Simulation summary

compound & space group & system & theory & electron affinity [eV] \\
\hline
(110) cubic barium fluoride surface & - & 10.9 Å thin film & HISS+SOC & 0.5 \\
(110) Mg$_{2}$S$_{2}$SeZn surface & No. 36 & 12.0 Å thin film & vdW-DF-cx & 3.3 \\
(100) ordered Ga$_{0.8}$Al$_{0.2}$Sb surface & No. 119 & 4.3 Å thin film & DFT-r2SCAN & 3.9 \\
SiSbTe3 & R-3 & 2D form, layer count 2 & vdW-DF2 & 4.0 \\